DFT results

[MACE-MPA-0 (machine-learned potential)] InB₅N₂Sb₄ (space group P3m1): energy of formation = 0.44 eV per atom
[r²SCAN+rVV10] ordered TiTa₀.₅Nb₀.₅Si₄ (space group Cm) (remark: doubtful: it includes the strain energy of another functional's geometry): energy of formation = -0.45 eV per atom
[DFT-PBE] scheelite-type CaZnF₄: energy of formation = -3.11 eV per atom
[r²SCAN+D3(BJ)] Ta2WMoS8 (space group Pmm2): energy of formation = -1.12 eV per atom
[PBE+U] Li₃Co₃VO₈ (space group C2/m): energy of formation = -1.86 eV per atom
[WC] RuCo2NiSi8 (space group Cm) (remark: doubtful: it includes the strain energy of another functional's geometry): energy of formation = -0.46 eV per atom
[DFT-PBEsol] GeCSi2O8 (space group P3) (remark: doubtful: it includes the strain energy of another functional's geometry): energy of formation = -1.98 eV per atom
[MACE-MPA-0 (machine-learned potential)] MgLu₂TiO₆ (space group P4/mmm): energy of formation = -3.01 eV per atom
[DFT-PBEsol] LiAlPI (space group R3m): energy of formation = -0.19 eV per atom
[revTPSS] Sr2ZrTiO6 (space group P4mm) (remark: doubtful: it includes the strain energy of another functional's geometry): energy of formation = -3.21 eV per atom
[DFT-PBE] copper aluminum dioxide (space group R3m): energy of formation = -1.65 eV per atom
[DFT (LDA)] GaAl₅N₅As (space group P3m1) (remark: doubtful: it includes the strain energy of another functional's geometry): energy of formation = -1.37 eV per atom
[PET-MAD-S 1.6 (machine-learned potential)] Pb₃GeSi₆ (space group R3m): energy of formation = 0.34 eV per atom
[DFT-PBE] Zn2In2O5 (space group P63/mmc): energy of formation = -1.44 eV per atom
[DFT-r2SCAN] Ni₃In₃Sn₂ (space group Pm): energy of formation = -0.02 eV per atom
[MACE-MPA-0 (machine-learned potential)] ordered Na₀.₅Li₀.₅FeP (space group P4mm): energy of formation = -0.57 eV per atom